Simulation summary

rocksalt Al0.75Sc0.25N co-doped with 4.17% Si on the cation sublattice and 4.17% C on the anion sublattice, zero external stress, random alloy modelled by one Al34Sc12Si2C2N46 SQS by HSE06 on r2SCAN+rVV10 geometries (remark: this method missed its lab check) -> computed bandgap (counting any defect levels) 2.67 eV
polar orthorhombic (Pca21) Hf0.25Zr0.75O2 with Gd on 6.25% of the cation sites and compensating vacancies on 1.56% of the O sites, zero external stress, random alloy modelled by one Zr23Hf7Gd2O63 SQS by r2SCAN+rVV10 (remark: not checked against measurements; 4f levels left out) -> computed bandgap (counting any defect levels) 3.78 eV